Computed values

formula  symmetry  method  volume [Å³ per atom]
Ti3VMn4B4  Amm2  SevenNet-l3i5 (machine-learned potential)  10